formula  symmetry  functional  specific surface energy [J/m2]
ZnCo2Mo(110)  Fm-3m  DFT (r2SCAN)  2.54
CoN(310)  P42/mnm  DFT (r2SCAN)  1.40